Formula  Case  Method  Remark  Initial-state O 1s core-level shift (CLS) from the mean O binding energy in the defect-free film [eV]  Initial-state oxygen 1s core-electron binding energy minus that of the same atom without the defect [eV]
Ga₂O₃ with an amorphous structure  O atom (bonded to 3 Ga; 2.80 Å from the defect) at interstitial H (charge -1; as a hydroxyl; nearest metals Ga at 2.4 Å, Ga at 2.4 Å, Ga at 2.5 Å, Ga at 3.0 Å and Ga at 3.2 Å)  DFT (r2SCAN)  not checked against measurements; a learned potential made the glass; metals trap two of the electrons; without the cell's charged background, about 0.2 eV higher per unit of positive charge; with the core hole its sign may differ  0.07  -0.07
a-InZnO (In:Zn = 1:1)  O atom (bonded to 3 In and 1 Zn; 3.13 Å from the defect) at interstitial H (charge -1; as H on metal; nearest metals Zn at 1.7 Å, In at 1.9 Å, Zn at 2.9 Å, Zn at 3.3 Å and Zn at 3.4 Å)  DFT (r2SCAN)  not checked against measurements; a learned potential made the glass; usually not the lowest form at this charge; includes a lasting rearrangement of the glass; without the cell's charged background, about 0.2 eV higher per unit of positive charge; with the core hole its sign may differ  0.47  0.32
amorphous In-Ga-Zn oxide (In:Ga:Zn = 2:1:3)  O atom (bonded to 1 Ga and 2 Zn; 2.85 Å from the defect) at an O vacancy (charge 0; the missing O was bonded to 1 In, 1 Ga and 1 Zn; nearest metals Ga at 1.7 Å, Zn at 1.7 Å, In at 2.2 Å, In at 3.0 Å and Zn at 3.3 Å)  DFT (r2SCAN)  not checked against measurements; a learned potential made the glass; with the core hole its sign may differ  -0.12  -0.02
a-InGaO (In:Ga = 1:2)  O atom (bonded to 1 In and 2 Ga; 2.83 Å from the defect) at an O vacancy (charge +2; the missing O was bonded to 2 In and 2 Ga; nearest metals In at 2.0 Å, Ga at 2.3 Å, Ga at 2.4 Å, In at 2.5 Å and In at 3.5 Å)  DFT (r2SCAN)  not checked against measurements; a learned potential made the glass; without the cell's charged background, about 0.2 eV higher per unit of positive charge; with the core hole its sign may differ  0.33  0.01
In₂O₃ with an amorphous structure  O atom (bonded to 4 In; 2.94 Å from the defect) at interstitial H (charge +1; as a hydroxyl; nearest metals In at 2.5 Å, In at 2.6 Å, In at 2.6 Å, In at 3.0 Å and In at 3.4 Å)  DFT (r2SCAN)  not checked against measurements; a learned potential made the glass; without the cell's charged background, about 0.2 eV higher per unit of positive charge; with the core hole its sign may differ  0.17  0.29
a-GaZnO (Ga:Zn = 2:1)  O atom (bonded to 2 Ga and 1 Zn; 3.11 Å from the defect) at interstitial H (charge -1; as a hydroxyl; nearest metals Ga at 2.4 Å, Ga at 2.5 Å, Ga at 2.6 Å, Ga at 2.8 Å and Zn at 3.0 Å)  DFT (r2SCAN)  not checked against measurements; a learned potential made the glass; metals trap two of the electrons; includes a lasting rearrangement of the glass; without the cell's charged background, about 0.2 eV higher per unit of positive charge; with the core hole its sign may differ  -0.12  0.03
amorphous Ga-Zn oxide (Ga:Zn = 5:1)  O atom (neighbours Ga at 1.89 Å (which has 4 O), Ga at 1.93 Å (4 O), Ga at 1.94 Å (4 O); 2.22 Å from the defect) at an O vacancy (charge +2; the missing O was bonded to 3 Ga; nearest metals Ga at 2.2 Å, Ga at 2.3 Å, Ga at 2.4 Å, Ga at 2.9 Å and Ga at 3.3 Å)  DFT (r2SCAN)  not checked against measurements; a learned potential made the glass; without the cell's charged background, about 0.2 eV higher per unit of positive charge; with the core hole its sign may differ  1.11  1.27
a-InZnO (In:Zn = 2:1)  O atom (bonded to 4 In; 2.95 Å from the defect) at interstitial H (charge -1; as H on metal; nearest metals In at 1.8 Å, In at 1.9 Å, Zn at 2.6 Å, In at 3.2 Å and Zn at 3.5 Å)  DFT (r2SCAN)  not checked against measurements; a learned potential made the glass; usually not the lowest form at this charge; without the cell's charged background, about 0.2 eV higher per unit of positive charge; with the core hole its sign may differ  0.09  -0.05